DFT results

Li₈Mg₄Hg₃CdP₈ (P-4, #81)
functional: r²SCAN
bulk elastic modulus: 58 GPa

Ag2BiNi2V2O8(AsO4) (I41/acd)
functional: r2SCAN+U
bulk elastic modulus: 121 GPa